Computed values

crystal; space group; case; lab value; functional; remark; result
MgHfN2; I-42d; (110) surface, 8.6 Å film; -; GGA-PBEsol; -; calculated minimum direct band gap 1.359 eV
Heusler MnCo2Si; -; (110) facet, slab thickness = 5.9 Å; -; GGA-PBEsol; -; work function φ 4.83 eV
Al5GaN4AsP; P3; -; -; PBE+D3; -; formation enthalpy -0.80 eV/atom
löllingite (iron diarsenide); -; (010) facet, slab thickness = 9.0 Å; -; GGA-PBE; doubtful; work function φ 4.93 eV
PtTe2 (platinum ditelluride); P-3m1; neutral tellurium vacancy, 27-atom host supercell; -; GGA-PBEsol; -; "average displacement of first-nearest-neighbor atoms away from the defect site 0.118 Å; maximum host-atom displacement 0.189 Å"
β-trisilicon tetranitride; -; (0001) facet, slab thickness = 5.9 Å; Si3N4 (phase not stated): mean surface energy = 1.8 J/m² (clean powder); PW91; doubtful: it includes the strain energy of another functional's geometry; surface energy 2.58 J m-2
TaW2; Fmmm; (100) surface, 4.8 Å film; -; GGA-PBE; doubtful: the cells may differ in a second way, such as a distortion that only some of them made, so their differences needn't come from the stated change; work function φ 3.99 eV
TaSi5C6; P3m1; neutral Si-on-Ta antisite, 48-atom cell; -; GGA-PBE; -; "average displacement of first-nearest-neighbor atoms away from the defect site -0.158 Å; maximum host-atom displacement 0.215 Å"
low quartz (silicon dioxide); -; (0001) facet, slab thickness = 9.1 Å; SiO2 (amorphous): electron affinity = 0.9 eV (298 K); r²SCAN; -; electron affinity 4.29 eV
HfSiSe (hafnium silicon selenide); P4/nmm; (100) facet, slab thickness = 3.6 Å; -; r²SCAN; -; work function φ 4.57 eV
2H-carborundum; -; (10-10) facet, hydrogen-terminated film, 5.4 Å thick; bulk SiC (cubic, F-43m): smallest direct gap = 6.0 eV (300 K); PBE+D3; -; calculated minimum direct band gap 3.595 eV
PdNb2Se5S; -; sheet; -; PW91; doubtful: it includes the strain energy of another functional's geometry; formation enthalpy -0.73 eV/atom
ZnSnS2; R3m; sheet, 4-layer slab; -; DFT-LDA; doubtful; ionisation energy 5.36 eV
AlGa3B4N4As4; P-6m2; -; -; PBE+D3(BJ); -; formation enthalpy 0.09 eV/atom
2H-gallium(III) antimonide; -; (11-20) facet, slab thickness = 6.6 Å; -; SevenNet-0 (machine-learned potential); -; surface energy 0.31 J m-2
orthorhombic germanium monoselenide; -; -; formation enthalpy = -50.3 kJ/mol, or -0.26066 eV/atom (298.15 K); r²SCAN; doubtful: it includes the strain energy of another functional's geometry; formation enthalpy -0.19 eV/atom
YScN2; P3m1; hafnium-for-yttrium substitution (site 1 of 3), 1-in-9 replacement; -; SevenNet-l3i5 (machine-learned potential); -; substitution energy -1.00 eV
NaLaTi2O6 (sodium lanthanum titanate); I-42m; niobium-for-titanium substitution, 12.5% Nb doping; -; r²SCAN; -; "lattice constant a 5.452 Å; cell length c 7.855 Å; avg. dopant–NN distance (6 neighbors) 1.974 Å; change in average atomic volume 1.252 %"
SnGeSc2Te5; Cm; -; -; PET-MAD-S 1.6 (machine-learned potential); -; atomic volume 30.7 Å3/atom
NbSnSeS3; Pm; sheet, 2 layers; -; PBE+D3(BJ); -; "mean distance to the closest neighbouring atom 2.497 Å; z_max − z_min of the atomic positions 8.819 Å; mean interlayer spacing ⟨d⟩ 5.754 Å"
PtPdGeSi; P21/m; (010) facet, slab thickness = 7.2 Å; -; GGA-PBE; -; work function φ 4.68 eV
half-Heusler HfNiSn; F-43m; (110) surface, 6.5 Å film; -; MACE-MPA-0 (machine-learned potential); -; surface energy 1.63 J m-2
TiWMoNi; F-43m; -; -; EAM (force field); -; frequency of the lowest Γ-point optical mode (negative values denote imaginary frequencies) 179.8 cm-1
HfZrO4; P21; (100) surface, 5.1 Å film; -; WC; -; ionisation energy 7.21 eV